LiAg3 in Pm-3m, at the lattice parameters of PtAg3 | PET-MAD-S 1.6 (machine-learned potential) | softest optical mode frequency at q = 0 (negative if unstable): 77.23 1/cm
Ru4Zn2AlGe in P4/mmm | PBEsol | softest optical mode frequency at q = 0 (negative if unstable): 68.06 1/cm | basal-plane ρe-ph at 300 K: 12.77 μΩ·cm | phonon-limited electrical resistivity ρc at 300 K: 14.87 μΩ·cm | λep: 0.471 | electron MFP at 300 K: 4.497 nm
Sn2Si3C3 in Pm, under biaxial strain of -0.5% in the (100) plane | PBEsol | softest optical mode frequency at q = 0 (negative if unstable): 80.39 1/cm
B2 PdCu in Pm-3m, -1.5% biaxial strain in the (111) plane | HISS | softest optical mode frequency at q = 0 (negative if unstable): 203.6 1/cm
Cu2SnS3 in Imm2, at 12 GPa | HSE03 | softest optical mode frequency at q = 0 (negative if unstable): 45.78 1/cm
In2C3N6 in C2/m, uniaxial [100] strain of +1.5% | PBEsol | softest optical mode frequency at q = 0 (negative if unstable): 53.81 1/cm
Mn3Co4Si in I4/mmm | PBEsol | softest optical mode frequency at q = 0 (negative if unstable): 196.6 1/cm
Ga2Al3P4As in Imm2, under biaxial strain of -1.2% in the (010) plane | r²SCAN | softest optical mode frequency at q = 0 (negative if unstable): 81.44 1/cm | mean high-frequency relative permittivity: 8.251 | direction-averaged n(0): 2.873